With vdW-DF, we obtain for cubic strontium titanate (+1% strain applied along the [001] axis) a theoretical smallest direct gap of 2.176 eV. Experimentally, unstrained SrTiO3 (cubic perovskite, Pm-3m) has a smallest direct gap of 3.75 eV. Calculations on orthorhombic ZrNb2 (Fmmm) with GGA-PBE yield a lattice constant a of 3.360 Å, a lattice constant b of 4.930 Å, a lattice constant c of 14.20 Å, a density of 7.821 g/cm³ and a mean distance to the nearest neighbour of 2.808 Å. With LDA, we obtain for orthorhombic Si5C7 (Amm2) (remark: without LO-TO splitting) a highest zone-center phonon of 1320 cm⁻¹. With PET-OMat-S (machine-learned potential), we obtain for TiWCo6 (P4/mmm) (+2.25% biaxial strain in the (001) plane, other dimensions held) an energy relative to the unstrained cell of 16.37 meV/atom and a mean in-plane stress, positive in tension of 9.527 GPa. Calculations on tetragonal Co2NiSi6 (I4/mmm) (+2% biaxial strain parallel to (100), zero out-of-plane strain) with PET-OMat-S (machine-learned potential) yield an energy relative to the unstrained cell of 9.651 meV/atom and a mean in-plane stress, positive in tension of 5.755 GPa. Calculations on B2NP (P-6m2) with rev-vdW-DF2 yield an electron effective mass of 0.12 electron masses. Calculations on a 2D sheet of ordered WSe1.5S0.5 (strained -1% along both in-plane axes) with GFN1-xTB (tight binding) (remark: without LO-TO splitting) yield a highest zone-center phonon of 409 cm⁻¹. Calculations on monoclinic ordered Zr0.5Ti0.5Si (P2_1/m) with GGA-PBE yield a volume of 16.4 Å³ per atom. With rev-vdW-DF2, we obtain for trigonal Ge2Ti2Te5 (P-3m1) (+3% strain applied along the [11-20] axis) a theoretical band gap of 0.00 eV. Calculations on AlInGa2O6 (P-3m1) (-0.5% biaxial strain in the (0001) plane) with GLLB-SC yield a theoretical band gap of 4.38 eV. Calculations on ScLuO3 (R3c) with GGA-PBE yield an energy relative to the R32 order of -15.54 meV/atom. With HSEsol, we obtain for a sheet of Mo2S3Se (remark: doubtful) an ionization energy of 5.99 eV.